formula & symmetry & theory & smallest cell that fits Ge(001) within 2% [Å²] & strain at the best simple match to Ge(001) [%] \\
\hline
Li3Zn2Be8B3O16 & Pc & r2SCAN & 129 & 15.3 \\